β-Si₃N₄(0001) surface with OH and NH densities of 6.0 and 6.0 nm⁻², respectively, reaction O-H* + Hf(MeCp)2Me(OMe) → O-Hf(MeCp)2Me* + MeOH (Hf(MeCp)2Me(OMe) = methoxo(methyl)bis(methylcyclopentadienyl)hafnium), cell footprint 1.50 nm²
functional: r2SCAN+rVV10
remark: the slab has a lower form
dTS(H–O) of the bond formed in the reaction: 1.05 angstrom
dTS(Hf–O) of the bond formed in the reaction: 2.73 angstrom
dTS(O–H) of the bond cleaved in the reaction: 1.44 angstrom
minimum possible magnitude of the transition state's imaginary frequency: 65 1/cm

a-Ta₂O₅ slab with 4.7 surface OH per nm², reaction aniline → NHPh* + H* (by N-H scission), cell footprint 1.27 nm²
functional: r2SCAN+rVV10
remark: one patch of a glass that a learned potential made; the slab has a lower form
dTS(H–O) of the bond formed in the reaction: 1.12 angstrom
dTS(N–Ta) of the bond formed in the reaction: 2.20 angstrom
dTS(N–H) of the bond cleaved in the reaction: 1.42 angstrom
minimum possible magnitude of the transition state's imaginary frequency: 899 1/cm

methylated amorphous SiO₂ with 2.8 Si-CH₃/nm² and 1.4 OH/nm² (model of SiOCH), reaction OH* + EtOH → OEt* + H2O (EtOH = ethanol), cell footprint 1.45 nm²
functional: r2SCAN+rVV10
remark: one patch of a glass that a learned potential made; the slab may have a lower form
dTS(H–O) of the bond formed in the reaction: 1.32 angstrom
dTS(Si–O) of the bond formed in the reaction: 1.79 angstrom
dTS(O–H) of the bond cleaved in the reaction: 1.13 angstrom
dTS(Si–O) of the bond cleaved in the reaction: 1.86 angstrom
minimum possible magnitude of the transition state's imaginary frequency: 833 1/cm
zero-point energy correction to the transition-state energy relative to the separated reactants: -0.02 eV

Mo(110) surface covered by half a monolayer of oxygen on triply coordinated sites in a (2×1) pattern, reaction BuSH → SBu* + H* (by S-H scission, with the H going to the surface's O; BuSH = butanethiol), cell footprint 1.12 nm²
functional: r2SCAN+rVV10
dTS(H–O) of the bond formed in the reaction: 1.40 angstrom
dTS(S–H) of the bond cleaved in the reaction: 1.52 angstrom
minimum possible magnitude of the transition state's imaginary frequency: 905 1/cm

hydroxylated monoclinic HfO₂(1̄11) surface with terminal and bridging OH densities of 2.3 and 2.3 nm⁻², respectively, reaction O-H* + O-Hf(MeCp)2(OMe)* → (O)2Hf(MeCp)2* + MeOH (later ligand exchange; following O-H* + Hf(MeCp)2Me(OMe) → O-Hf(MeCp)2(OMe)* + CH4; the grafted Hf is bonded to one O of the surface), cell cross-section 1.31 nm² parallel to the surface
functional: r2SCAN+rVV10
remark: other bonds change too
transition-state interatomic distance of the H–O bond made in the reaction: 1.03 angstrom
transition-state interatomic distance of the Hf–O bond made in the reaction: 2.07 angstrom
TS bond length of the O–H bond that is cleaved: 1.49 angstrom
TS bond length of the shorter of the two Hf–O bonds that are cleaved: 2.42 angstrom
TS bond length of the longer of the two Hf–O bonds that are cleaved: 3.08 angstrom
lower bound on the imaginary mode frequency at the first-order saddle point: 33 1/cm

hydroxylated monoclinic ZrO2(-111), with 4.5 bridging OH per nm², reaction C4H10O3P* + H2 → BuPO3H2 + H* at a full inhibitor layer of butylphosphonic acid (bound by BuPO3H2 + OH* → PC4H10O3* + H2O; 4.5 per nm²), 1.33 nm² cell
functional: r2SCAN+rVV10
remark: an unconfirmed saddle; the reference surface relaxed to a lower form; the saddle may be that of another motion
dTS(H–O) of the bond formed in the reaction: 1.00 angstrom
dTS(H–Zr) of the bond formed in the reaction: 2.16 angstrom
transition-state distance of the cleaved H-H bond: 2.08 angstrom
shorter of the two scissile oxygen–zirconium bond distances at the transition state: 2.21 angstrom
oxygen–zirconium distance in the transition state for the longer of the two such bonds broken in the reaction: 2.66 angstrom
minimum possible magnitude of the transition state's imaginary frequency: 320 1/cm

a-Al₂O₃ slab with 7.2 surface OH per nm², reaction tBuCOOH → O2CtBu* + H* (by O-H scission; tBuCOOH = pivalic acid), cell footprint 1.11 nm²
functional: r2SCAN+rVV10
remark: one patch of a glass that a learned potential made; the slab has a lower form
dTS(H–O) of the bond formed in the reaction: 1.13 angstrom
dTS(O–Al) of the bond formed in the reaction: 1.86 angstrom
dTS(O–H) of the bond cleaved in the reaction: 1.34 angstrom
minimum possible magnitude of the transition state's imaginary frequency: 147 1/cm

disordered RuO2 layer on Ru(0001), with 3.8 OH per nm² (a model of ruthenium's native oxide), reaction SiMe3(NMe2) → C5H14NSi* + H* (by C-H scission; SiMe3(NMe2) = (dimethylamino)trimethylsilane), 1.57 nm² cell
functional: r2SCAN+rVV10
remark: one patch of a glass that a learned potential made
dTS(H–O) of the bond formed in the reaction: 1.28 angstrom
dTS(C–O) of the bond formed in the reaction: 3.04 angstrom
dTS(C–H) of the bond cleaved in the reaction: 1.32 angstrom
minimum possible magnitude of the transition state's imaginary frequency: 1305 1/cm

amorphous WO₃ with 4.1 × 10¹⁴ OH/cm² (model of W native oxide), reaction O-H* + RuO4 → O* and (RuO4·H)*, cell footprint 1.46 nm²
functional: r2SCAN+rVV10
remark: one patch of a glass that a learned potential made
dTS(H–O) of the bond formed in the reaction: 1.05 angstrom
dTS(O–H) of the bond cleaved in the reaction: 1.47 angstrom
minimum possible magnitude of the transition state's imaginary frequency: 368 1/cm

(3 NH₂ + 1 NH₃) per 4 top Al atoms on AlN(0001), reaction N-H* + RuO4 → N-RuO3(OH)*, cell footprint 1.00 nm²
functional: r2SCAN+rVV10
remark: the polar slab has an unscreened field
dTS(H–O) of the bond formed in the reaction: 1.15 angstrom
dTS(Ru–N) of the bond formed in the reaction: 2.24 angstrom
dTS(N–H) of the bond cleaved in the reaction: 1.36 angstrom
minimum possible magnitude of the transition state's imaginary frequency: 1391 1/cm
zero-point energy correction to the transition-state energy relative to the separated reactants: -0.11 eV

a-MoO₃ with 4.1 OH/nm² (Mo native oxide model), reaction AcOH → OAc* + H* (by O-H scission; AcOH = acetic acid), cell footprint 1.46 nm²
functional: r2SCAN+rVV10
remark: one patch of a glass that a learned potential made
dTS(H–O) of the bond formed in the reaction: 1.28 angstrom
dTS(O–Mo) of the bond formed in the reaction: 2.06 angstrom
dTS(O–H) of the bond cleaved in the reaction: 1.12 angstrom
minimum possible magnitude of the transition state's imaginary frequency: 142 1/cm

clean (111) surface of copper, reaction C2H3O2* + H2O → AcOH + OH* at a full inhibitor layer of acetic acid (bound by AcOH → C2H3O2* + ½ H2; 6.7 per nm²), cell footprint 1.48 nm²
functional: r2SCAN+rVV10
dTS(H–O) of the bond formed in the reaction: 1.46 angstrom
dTS(O–H) of the bond cleaved in the reaction: 1.02 angstrom
smallest of the 3 scissile oxygen–copper bond distances at the transition state: 1.96 angstrom
longest of the 3 scissile O–Cu bond lengths in the TS geometry: 3.38 angstrom
minimum possible magnitude of the transition state's imaginary frequency: 81 1/cm
zero-point energy correction to the transition-state energy relative to the separated reactants: 0.07 eV

Cu₂O(100) with 5.6 bridging OH/nm² (model of native copper oxide), reaction Ru(EtCp)(NC4H4) → C11H12NRu* + H* (by C-H scission; Ru(EtCp)(NC4H4) = (ethylcyclopentadienyl)(pyrrolyl)ruthenium), cell footprint 1.43 nm²
functional: r2SCAN+rVV10
dTS(H–O) of the bond formed in the reaction: 1.27 angstrom
dTS(C–Cu) of the bond formed in the reaction: 2.06 angstrom
dTS(C–H) of the bond cleaved in the reaction: 1.36 angstrom
minimum possible magnitude of the transition state's imaginary frequency: 1087 1/cm

TiN(111) capped by 1 ML O in the next-layer N positions, with one in three O bearing H, reaction O-H* + Si(nPr)(OMe)3 → O-Si(nPr)(OMe)2* + MeOH (Si(nPr)(OMe)3 = trimethoxy(propyl)silane), cell footprint 0.93 nm²
functional: r2SCAN+rVV10
dTS(H–O) of the bond formed in the reaction: 1.41 angstrom
dTS(Si–O) of the bond formed in the reaction: 2.06 angstrom
dTS(O–H) of the bond cleaved in the reaction: 1.03 angstrom
dTS(Si–O) of the bond cleaved in the reaction: 1.71 angstrom
minimum possible magnitude of the transition state's imaginary frequency: 83 1/cm
zero-point energy correction to the transition-state energy relative to the separated reactants: 0.03 eV

Si(100)-(2×1):H with one H per dimer atom, reaction Si-H* + Hf(MeCp)2Me(OMe) → Si-Hf(MeCp)2Me* + MeOH (Hf(MeCp)2Me(OMe) = methoxo(methyl)bis(methylcyclopentadienyl)hafnium), cell footprint 1.18 nm²
functional: r2SCAN+rVV10
remark: the saddle may be that of another motion
dTS(H–O) of the bond formed in the reaction: 1.03 angstrom
dTS(Hf–Si) of the bond formed in the reaction: 3.73 angstrom
dTS(Si–H) of the bond cleaved in the reaction: 2.11 angstrom
minimum possible magnitude of the transition state's imaginary frequency: 30 1/cm